LDA run on InAgAuNi (space group I-4m2), 6 GPa finished: density of states within about 0.4 eV of the Fermi level = 0.419 states/eV per atom
PBEsol run on Ni8MnFe3 (space group C2/m) finished: density of states within about 0.4 eV of the Fermi level = 0.965 states/eV per atom, spin polarisation near the Fermi level = -38.58 %, largest spin moment on one atom = 2.789 μB
PBEsol run on RuMnSc4 (space group Pmmn) finished: density of states within about 0.4 eV of the Fermi level = 1.199 states/eV per atom, spin polarisation near the Fermi level = -34.60 %, largest spin moment on one atom = 2.604 μB
r2SCAN run on PbBi2FeO6 (space group R3), R3-ordered, unlike-pair fraction 42% finished: density of states within about 0.4 eV of the Fermi level = 0.158 states/eV per atom, spin polarisation near the Fermi level = 31.76 %, largest spin moment on one atom = 3.853 μB, energy relative to the R3 order with 100% unlike pairs = -11.07 meV/atom
mBEEF run on Ni2NbTaSi2 (space group Pmn21), 16 GPa finished: density of states within about 0.4 eV of the Fermi level = 0.531 states/eV per atom
r2SCAN+rVV10 run on MnTaSe5 (space group P21/m), uniaxial ε_[010] = +1.5%, ε⊥ = 0 (remark: not the ground state) finished: density of states within about 0.4 eV of the Fermi level = 0.278 states/eV per atom, spin polarisation near the Fermi level = 67.35 %, largest spin moment on one atom = 3.820 μB
optB86b-vdW run on NbPdSi (space group Pnma), -1% uniaxial strain along [100] finished: density of states within about 0.4 eV of the Fermi level = 0.578 states/eV per atom
HISS run on Nb4Rh4As3P (space group Pm) finished: density of states within about 0.4 eV of the Fermi level = 0.417 states/eV per atom
PBEsol run on HgCu2SiSeTe3 (space group Cc) finished: density of states within about 0.4 eV of the Fermi level = 0.329 states/eV per atom, energy relative to the Cm order with 67% unlike pairs = 84.19 meV/atom
r2SCAN run on Sn6CuAu3Ni2 (space group P-31m) (remark: doubtful: the average over energy may be far from the value at the Fermi level itself, and can even change the other way) finished: density of states within about 0.4 eV of the Fermi level = 0.379 states/eV per atom
BEEF-vdW run on Nb2ZrSi2C5 (space group P3m1), P3m1-ordered, unlike-pair fraction 40% finished: density of states within about 0.4 eV of the Fermi level = 0.309 states/eV per atom
PBEsol run on Ta2NiH12 (space group P-1) finished: density of states within about 0.4 eV of the Fermi level = 0.169 states/eV per atom